DFT results

r²SCAN+rVV10 with independent particles and HSE06's gap run on NaBe2(BO3)F2 in Cc, gap: HSE06, wavelength: 589, thickness: 500 finished: IPA optical dielectric constant = 1.90
r²SCAN with independent particles and HSE06's gap run on Sn4Hg6Na3F23 in Cm finished: IPA optical dielectric constant = 3.01, polarization anisotropy of the absorption onset = 0.05 eV, maximum theoretical power conversion efficiency (PCE) of a solar absorber layer 500 nm thick = 0.8 %, α(589 nm) = 0.00 per μm
r²SCAN with independent particles and HSE06's gap run on Ba5Hf3Sb2O15 in C2/m finished: IPA optical dielectric constant = 4.31, V-number = 25.0, polarization anisotropy of the absorption onset = 0.11 eV, α(589 nm) = 0.00 per μm
r²SCAN with independent particles and HSE06's gap run on BeNa2K2P2 in R-3m, gap: HSE06, wavelength: 589, thickness: 500 finished: IPA optical dielectric constant = 4.80
r²SCAN+U+rVV10 with independent particles and r²SCAN+U+rVV10's gap run on W2O5Cl2 in Cmm2, gap: own, wavelength: 589, thickness: 500 finished: IPA optical dielectric constant = 5.41
r²SCAN+rVV10 with independent particles and HSE06's gap run on technetium heptoxide in Pbca finished: IPA optical dielectric constant = 4.88, V-number = 16.1, polarization anisotropy of the absorption onset = 0.21 eV, α(589 nm) = 0.00 per μm
an independent-particle absorption spectrum (r²SCAN+rVV10, shifted to HSE06's gap) run on K2SiAs2 in Ibam finished: IPA optical dielectric constant = 6.05, polarization anisotropy of the absorption onset = 0.38 eV, theoretical absorption onset relative to the band gap = 0.44 eV
r²SCAN with independent particles and HSE06's gap run on In2BF5 in P-1 finished: IPA optical dielectric constant = 3.80, polarization anisotropy of the absorption onset = 0.90 eV, maximum theoretical power conversion efficiency (PCE) of a solar absorber layer 500 nm thick = 8.5 %, α(589 nm) = 0.00 per μm